First-principles data

According to r²SCAN+D4, Mg incorporated on the Ag sublattice (site 3 of 3) in Ag₅Cu₂ (I4/mmm, #139) (1-in-25 replacement) has a density of states within about 0.4 eV of the Fermi energy of 0.272 states/eV per atom.
At the PBEsol level, Li substituting for Au in AuCu3 (Pmmm) (1 in 8) shows a density of states within about 0.4 eV of the Fermi energy of 0.293 states/eV per atom.
According to SG4, Sn incorporated on the Si sublattice (next to 3 Pd, 1 Si and 5 Ti) in Ti₂PdSi₂ (C2/m, #12) (1-in-12 replacement) has a density of states within about 0.4 eV of the Fermi energy of 0.627 states/eV per atom.
According to PBEsol, Ag₆Al₅ (Cm, #8) has a density of states within about 0.4 eV of the Fermi energy of 0.320 states/eV per atom.
At the PBEsol level, Au₂Al (Cmc2₁, #36) shows a density of states within about 0.4 eV of the Fermi energy of 0.188 states/eV per atom.
According to PBEsol, LaSnO (P4/nmm, #129) has a density of states within about 0.4 eV of the Fermi energy of 0.256 states/eV per atom.
According to r2SCAN, Pt₃Sn₂ (Cmcm, #63) has a density of states within about 0.4 eV of the Fermi energy of 0.371 states/eV per atom.
According to PBEsol, Rb₂TiF₅ (Immm, #71) has a density of states within about 0.4 eV of the Fermi energy of 0.383 states/eV per atom, a spin polarization around the Fermi energy of 97.54 % and a largest single-site spin moment (m_max) of 0.695 μB.
According to r2SCAN, Pd5Sn2 (C2/c) has a density of states within about 0.4 eV of the Fermi energy of 0.356 states/eV per atom.
At the r2SCAN level, CaFe₂Si₂ (I4/mmm, #139) shows a density of states within about 0.4 eV of the Fermi energy of 0.508 states/eV per atom, a spin polarization around the Fermi energy of 13.32 % and a largest single-site spin moment (m_max) of 2.261 μB.
According to r2SCAN, the neutral Cu vacancy in MgScNiCu (F4̄3m, #216) (32 atoms/cell) has a density of states within about 0.4 eV of the Fermi energy of 0.642 states/eV per atom.
At the PBEsol level, a neutral Pt vacancy in RuPtAgAl (F-43m) (32-atom cell) shows a density of states within about 0.4 eV of the Fermi energy of 0.876 states/eV per atom.
At the HISS level, the neutral Ga vacancy in Hf₃Ta₂Ga₃ (P3̄1m, #162) (48 atoms/cell) shows a density of states within about 0.4 eV of the Fermi energy of 0.381 states/eV per atom.
According to optB86b-vdW, a neutral Pt antisite on the Si site (8-fold site) in Mg₂Pt₄AlSi₃ (P4̄m2, #115) (40 atoms/cell) has a density of states within about 0.4 eV of the Fermi energy of 0.354 states/eV per atom.
According to PBEsol, AuAg₂ (I4/mmm, #139) has a density of states within about 0.4 eV of the Fermi energy of 0.268 states/eV per atom.
At the r2SCAN level, neutral H in an interstitial position in TaRuRh₂ (P4/mmm, #123) (32 atoms/cell) shows a density of states within about 0.4 eV of the Fermi energy of 0.670 states/eV per atom.
At the HSE06 level, Ca₂Zn₃GaGe₄ (P4̄m2, #115) shows a density of states within about 0.4 eV of the Fermi energy of 0.174 states/eV per atom.
According to HISS, A15 Nb₃Ga has a density of states within about 0.4 eV of the Fermi energy of 0.971 states/eV per atom.
At the HSE06 level, Ba₂Mn₂As₂N (C2/m, #12) shows a density of states within about 0.4 eV of the Fermi energy of 0.425 states/eV per atom.
At the r2SCAN level, Ta substituting for Ca (site 2 of 3) in Ca2MgAg3 (P-3m1) (1 in 12) shows a density of states within about 0.4 eV of the Fermi energy of 0.522 states/eV per atom.
At the r²SCAN+rVV10 level, Zn substituting for Mg in SrCa3Mg (Pm-3m) (1 in 6) shows a density of states within about 0.4 eV of the Fermi energy of 0.984 states/eV per atom.
At the rev-vdW-DF2 level, Ta₄W₃Mo₄ (C2/m, #12) shows a density of states within about 0.4 eV of the Fermi energy of 0.546 states/eV per atom.
At the LDA level, Ta incorporated on the vanadium sublattice in hexagonal VB₂ (1-in-8 replacement) shows a density of states within about 0.4 eV of the Fermi energy of 0.410 states/eV per atom.
At the PBEsol level, Ca substituting for Ba in Ba2Nb5O9 (P4/mmm) (1 in 4) shows a density of states within about 0.4 eV of the Fermi energy of 0.202 states/eV per atom.
According to WC, a neutral Ca antisite on the Sn site (5-fold site) in Ca₂Pt₄AuSn₃ (P4̄m2, #115) (30 atoms/cell) has a density of states within about 0.4 eV of the Fermi energy of 0.418 states/eV per atom.
At the PBEsol level, As incorporated on the O sublattice (site 4 of 4) in Ba₂VO₄ (P2₁/c, #14) (1-in-16 replacement) shows a density of states within about 0.4 eV of the Fermi energy of 0.399 states/eV per atom, a spin polarization around the Fermi energy of 68.41 %, a cell spin magnetic moment of 3 μB and a largest single-site spin moment (m_max) of 0.695 μB.
At the HSE06 level, Ti₂Ni₂Ag (P4/mbm, #127) shows a density of states within about 0.4 eV of the Fermi energy of 0.515 states/eV per atom.
According to HSE06, Ge substituting for Sn in Mg3RuPd2Sn3 (P-62m) (1 in 9) has a density of states within about 0.4 eV of the Fermi energy of 0.331 states/eV per atom.
According to PBEsol, Zn incorporated on the Pd sublattice (site 2 of 2) in MgPd₃Au₁₂ (P4/mmm, #123) (1-in-6 replacement) has a density of states within about 0.4 eV of the Fermi energy of 0.327 states/eV per atom.
According to r²SCAN+SOC, a neutral W antisite on the Au site in WPt₆Au (P4/mmm, #123) (32 atoms/cell) has a density of states within about 0.4 eV of the Fermi energy of 0.648 states/eV per atom.
According to r²SCAN+SOC, neutral H in an interstitial position in Pd₈AgZn₂ (C2/m, #12) (33 atoms/cell) has a density of states within about 0.4 eV of the Fermi energy of 0.677 states/eV per atom.
According to PBEsol, a neutral Ta vacancy (8-fold site) in Ta4Ru5Zn (P4/mmm) (40-atom cell) has a density of states within about 0.4 eV of the Fermi energy of 0.598 states/eV per atom.